a-SiO₂ with 4.1 surface OH sites per nm², etch step (*O)SiF3 + CF4(g) → *OCF3 + SiF4(g) (CF4 breaking the last Si-O back bond; once the site has reacted with 2 HF), at the Si atom initially coordinated to three F at 1.56, 1.57 and 1.57 Å and one O at 1.60 Å, breaking the 1.60 Å bond, 1.45 nm² supercell / rev-vdW-DF2//r2SCAN+rVV10 (remark: r2SCAN+rVV10 missed its lab check on barriers; one patch of a glass that a learned potential made; one site of one small amorphous model; the surface is metastable, as it has a lower form) / E(TS) − E(adsorbed reactants) 2.67 eV / ETS (relative to separated reactants) 2.46 eV / E(TS) − E(adsorbed products) 2.59 eV / overall energy barrier (largest increase from any state to a subsequent one, including desorption) 2.67 eV
Si(100)-(2×1), with one Cl on each dimer atom, etch step (*Si)2(*SiCl)Si• + HBr(g) → (*Si)2(*SiCl)SiBr + H(g) (the dangling bond taking Br from HBr), 1.18 nm² cell / HSE06-D3(BJ)//r2SCAN+rVV10 (remark: this method missed its lab check on barriers; semilocal DFT tends to lower or remove radicals' barriers) / forward activation barrier starting from the adsorbed reactant 0.68 eV / ETS relative to the separated reactants 0.36 eV / reverse reaction barrier with the products still adsorbed 0.17 eV / overall barrier including desorption (largest rise from any state to a later one) 0.68 eV
Si₀.₅Ge₀.₅(001)-2×1 with H surface coverage, in-plane lattice constant fixed to that of Si (ε = −2.0%), reaction GeH4(g) + H* → GeH3* + H2(g) (exchange with a surface group; the molecule's Ge atom gives one of its own H atoms to the leaving group, and takes the surface's) at a surface Si atom, periodic surface cell, 2.36 nm² / r2SCAN+rVV10 (remark: not checked against measurements; a lower path may exist; one random arrangement of the alloy) / surface reaction barrier from the adsorbed reactant, E_act 2.08 eV / TS energy vs. separated reactants 1.88 eV / reverse activation barrier measured from the adsorbed final state 2.21 eV / overall energy barrier including desorption (largest rise from any state to a later one) 2.08 eV
amorphous Si₃N₄ with surface densities of 4.3 NH₂ and 4.3 NH per nm², reaction NH2* + HCOOH → O2CH* + NH3, simulation cell cross-section 1.16 nm² / rev-vdW-DF2//r2SCAN+rVV10 (remark: r2SCAN+rVV10 missed its lab check on barriers; its edge-sharing tetrahedra may be unusually reactive; one patch of a glass that a learned potential made; the slab has a lower form) / ETS − EIS, with the adsorbed state as initial state (IS) 0.89 eV / apparent activation energy relative to the separated reactants -0.06 eV
OH-covered a-HfO₂ with 6.7 OH nm⁻², reaction O-H* + AlMe2(OiPr) → O-AlMe(OiPr)* + CH4 (first ligand exchange), periodic surface cell, 1.19 nm² / ωB97M-V//r2SCAN+rVV10 (remark: r2SCAN+rVV10 missed its lab check on barriers; one patch of a glass that a learned potential made) / surface reaction barrier from the adsorbed reactant, E_act 0.92 eV / TS energy vs. separated reactants -1.67 eV / reverse activation barrier measured from the adsorbed final state 1.88 eV